orthorhombic Sc4AsTe3 (space group Cmmm), Sb substituting for As, 1 in 4 | hybrid DFT (HSE06) | density of states within about 0.4 eV of the Fermi level: 0.442 states/eV per atom
tetragonal CaIn2Ga2 (space group I4/mmm), neutral In vacancy, 25-atom cell | HSE12 | density of states within about 0.4 eV of the Fermi level: 0.253 states/eV per atom
tetragonal Co2Ni3Si10 (space group I4/mmm), Ge substituting for Si (site 1 of 3), 2.5% Ge | DFT (PBEsol) | density of states within about 0.4 eV of the Fermi level: 0.185 states/eV per atom
monoclinic Ga3B5N4As4 (space group Cm), neutral antisite As on the Ga sublattice (next to 1 N), 32-atom cell | DFT (PBEsol) (remark: doubtful: this method may have relaxed the cell to another structure than the given one) | density of states within about 0.4 eV of the Fermi level: 0.113 states/eV per atom
NiTa2S6, freestanding sheet | DFT (PBEsol) (remark: doubtful) | density of states within about 0.4 eV of the Fermi level: 0.190 states/eV per atom
A15 Nb3Ir, Cr substituting for Nb, 1 in 24 | mBEEF | density of states within about 0.4 eV of the Fermi level: 0.706 states/eV per atom | spin polarisation near the Fermi level: 2.11 % | largest spin moment on one atom: 2.163 μB
orthorhombic TaTi3C4 (space group Cmmm), neutral C vacancy (next to 2 Ta and 4 Ti), 32-atom cell | DFT (r2SCAN) | density of states within about 0.4 eV of the Fermi level: 0.219 states/eV per atom
tetragonal U2RuC2 (space group I4/mmm), O substituting for C, 1 in 10 | DFT-LDA | density of states within about 0.4 eV of the Fermi level: 1.631 states/eV per atom | spin polarisation near the Fermi level: 12.21 % | net spin moment of the cell: 2.929 μB | largest spin moment on one atom: 0.345 μB
rhombohedral Sn6GeSi3 (space group R3m), neutral Sn vacancy (site 1 of 6), 30-atom cell | mBEEF (remark: doubtful: a label or description may not fit the structure that was computed) | density of states within about 0.4 eV of the Fermi level: 0.262 states/eV per atom
D022 TaPd3 (space group I4/mmm), Sn substituting for Ta, 11.1% Sn | r2SCAN+SOC | density of states within about 0.4 eV of the Fermi level: 0.367 states/eV per atom
tetragonal NbRh2Pd (space group P4/mmm), Zn substituting for Pd, 1 in 8 | hybrid DFT (HSE06) | density of states within about 0.4 eV of the Fermi level: 0.443 states/eV per atom
tetragonal WPd2Ag (space group P4/mmm), neutral Pd vacancy, 32-atom cell | r2SCAN+SOC | density of states within about 0.4 eV of the Fermi level: 0.534 states/eV per atom
monoclinic Y3Cu8Ga (space group Cm), Zn substituting for Cu (site 2 of 4), 1 in 24 | DFT (PBEsol) | density of states within about 0.4 eV of the Fermi level: 0.537 states/eV per atom
FeCo5 (space group P-62m), Ru substituting for Fe, 1 in 6 | DFT (r2SCAN) | density of states within about 0.4 eV of the Fermi level: 0.957 states/eV per atom | spin polarisation near the Fermi level: -68.99 % | largest spin moment on one atom: 2.855 μB
monoclinic YSc5S6 (space group C2/m) | r2SCAN+SOC | density of states within about 0.4 eV of the Fermi level: 0.521 states/eV per atom
orthorhombic FeCo2Ni5 (space group Cmmm) | DFT (PBEsol) | density of states within about 0.4 eV of the Fermi level: 1.189 states/eV per atom | spin polarisation near the Fermi level: -62.79 % | shear modulus (Hill average): 111.3 GPa | Young's modulus (Hill average): 287.6 GPa | highest zone-centre vibration of the computed cell: 287.7 cm⁻¹ | largest spin moment on one atom: 2.631 μB